Simulation summary

Calculations on a (11-20) slab of Ga4PdRh2Y (R-3m) (8.4 Å thick) with GGA-PBEsol yield a specific surface energy of 1.4 J/m^2.

Calculations on a (101) slab of Ir2RuW3 (P4/mmm) (10.7 Å thick) with TM (remark: doubtful: it includes the strain energy of another functional's geometry) yield a specific surface energy of 3.8 J/m^2.

Calculations on a neutral Sr vacancy (16-fold site) in Sr3Au9Ag2 (C2/m) (28-atom cell) with GGA-PBEsol yield a DOS near E_F (about ±0.4 eV) of 0.310 states/eV per atom.

Calculations on the (10-10) surface of BaRuV2O8 (P-3m1) (4.8 Å film) with r2SCAN+D3(BJ)-ATM yield a VBM depth below vacuum of 5.1 eV.

With GGA-PBEsol, we obtain for a (100) slab of NiLa3 (Pnma) (3.5 Å thick) a DOS near E_F (about ±0.2 eV) of 2.127 states/eV per atom.

With r²SCAN, we obtain for a neutral arsenic-on-indium antisite defect (site 2 of 5) in GaIn5As3Sb3 (Cm) (36 atoms per supercell, pure elements as reference) (remark: doubtful) an E_form of 1.6 eV.

Calculations on a (110) slab of Co2MnTa (Fm-3m) (4.2 Å thick) with r²SCAN yield a work function Φ of 4.6 eV.

With r²SCAN, we obtain for a neutral Pd vacancy (next to 4 Al and 8 Pd) in Pd5Au2Al (I4/mmm) (32-atom cell) a DOS near E_F (about ±0.4 eV) of 0.582 states/eV per atom.

With r2SCAN+SOC, we obtain for the (110) surface of LaYInGa (F-43m) (10.5 Å film) a computed energy band gap of 0.0 eV.

Calculations on magnesium substituting for sodium (site 1 of 3) in ZrNa2Se3 (C2/m) (on 1 of 12 sublattice sites) with HSE (remark: doubtful) yield a net spin magnetization integrated over the cell of 1 Bohr magnetons.

Calculations on the neutral platinum self-interstitial in platinum dibismuthide (P-3m1) (27-site supercell, μ_Bi at the Bi-rich limit) with MACE-MPA-0 (machine-learned potential) (remark: doubtful: it relaxed to a cell whose proportions differ from the given one's by over 8%) yield an E_form of 0.4 eV.

With PET-OMAD-S (machine-learned potential), we obtain for the (100) surface of MgAg2TiS4 (I-4) (8.5 Å film) a specific surface energy of 0.5 J/m^2.

With GGA-PBEsol, we obtain for Zr2SeS (Pc) a v_t (polycrystal) of 3.652 km/s and a Θ_D (elastic) of 456.7 K.

With GGA-PBEsol, we obtain for a neutral Ag-on-Al antisite in YAuAgAl (F-43m) (32-atom cell) a DOS near E_F (about ±0.4 eV) of 0.417 states/eV per atom.

With GGA-PBEsol, we obtain for Lu8O8H7F (R3m) a CBM effective mass of 0.84 m_0.

With HSE, we obtain for a (110) slab of Au2SrGe2 (P4/nmm) (4.4 Å thick) (remark: doubtful: it includes the strain energy of another functional's geometry) a specific surface energy of 0.7 J/m^2.

Calculations on the (110) surface of LaHfRh2 (P4/mmm) (4.6 Å film) with r2SCAN+SOC yield a specific surface energy of 1.1 J/m^2.

With revTPSS, we obtain for C49 titanium disilicide (Cmcm) a DOS near E_F (about ±0.4 eV) of 0.286 states/eV per atom.

Calculations on Mo5CrZrP4 (Amm2) with r²SCAN yield a net spin moment of 0.2 μ_B/atom.

With HSE, we obtain for a (110) slab of SnPdRhHf (F-43m) (6.9 Å thick) (remark: doubtful: it includes the strain energy of another functional's geometry) a specific surface energy of 1.4 J/m^2.

With GGA-PBEsol, we obtain for a (100) slab of ZnCo2V2 (P4/mbm) (10.1 Å thick) a work function Φ of 4.2 eV.

Calculations on BiCa2F (P4/nmm) with HSE yield a volume of 24 Å^3/atom.

With GW (G0W0@PBEsol), we obtain for calcium fluorotitanate (Fm-3m) a computed energy band gap of 9.7 eV.

With rev-vdW-DF2, we obtain for a (110) slab of CsCl-type HgCa (Pm-3m) (7.9 Å thick) a work function Φ of 3.3 eV.

With MGGAC, we obtain for the (110) surface of Zr2MoCu (P4/mmm) (7.1 Å film) a DOS near E_F (about ±0.2 eV) of 0.978 states/eV per atom.

Calculations on a neutral magnesium vacancy (site 1 of 2) in Zn3Cd2Mg2O7 (R3m) (42-atom simulation cell) with LDA (remark: doubtful: the moment doesn't fit the electron count, so bands are partly filled on this k-mesh) yield a net spin magnetization integrated over the cell of 1.803 Bohr magnetons and a largest single-site spin moment (m_max) of 0.344 Bohr magnetons.

With PET-OMat-S (machine-learned potential), we obtain for hafnium substituting for zirconium (7-fold site) in Zr5Ge4 (P63/mcm) (on 1 of 20 sublattice sites) an energy of substitution of 0.3 eV.

With LDA, we obtain for CoNbTe2 (Cmce) a DOS near E_F (about ±0.4 eV) of 0.867 states/eV per atom.

With rev-vdW-DF2, we obtain for a (100) slab of Ni3Ge (I4/mmm) (7.2 Å thick) (remark: doubtful: it includes the strain energy of another functional's geometry) a specific surface energy of 2.1 J/m^2.

Calculations on a (001) slab of Pd2Ta (ca. 12 Å thick) with GGA-PBEsol (remark: doubtful) yield a DOS near E_F (about ±0.2 eV) of 0.736 states/eV per atom.

With HSE, we obtain for In4ZnMgSi2N8 (Amm2) (remark: doubtful: it includes the strain energy of another functional's geometry) an enthalpy of mixing ΔH_mix from the I-42m end members MgIn2SiN4 and ZnIn2SiN4 of 0.335 meV per atom.

With PET-OMat-S (machine-learned potential), we obtain for a (110) slab of La4SrSe5 (I4/mmm) (12.1 Å thick) a specific surface energy of 0.4 J/m^2.